DFT results

OH-terminated α-cristobalite SiO2(101) with 4.9 OH nm⁻² as single silanols, reaction OH* + NH3 → NH2* + H2O (surface group's replacement), A_cell = 1.63 nm² | transition-state theory on RPBE//r2SCAN+rVV10 (remark: not checked against measurements; a higher saddle may lie on the way) | base-10 logarithm of the forward reaction rate (s⁻¹ per vacant site) for the gaseous reactant at 1 Torr and 100 °C: -21.5 | base-10 logarithm of the forward reaction rate (s⁻¹ per vacant site) for the gaseous reactant at 1 Torr and 200 °C: -16.7 | base-10 logarithm of the forward reaction rate (s⁻¹ per vacant site) for the gaseous reactant at 1 Torr and 300 °C: -13.5 | base-10 logarithm of the forward reaction rate (s⁻¹ per vacant site) for the gaseous reactant at 1 Torr and 400 °C: -11.3 | log10 of the first-order rate constant in s⁻¹ for barrier crossing from the adsorbed state at 100 °C: -16.5 | log10 of the first-order rate constant in s⁻¹ for barrier crossing from the adsorbed state at 200 °C: -10.7